Q: What does r²SCAN give for 1T-LiTiS₂?
A: The bandwidth of hyperbolic dispersion is 0.70 eV and the average imaginary part of the interband relative permittivity (800–2500 nm) is 6.3.

Q: What does r2SCAN+rVV10 give for RbHoS₂ in No. 166?
A: The nearest-neighbour Ho–S distance is 2.74 Å and the nearest-neighbour Rb–S distance is 3.29 Å.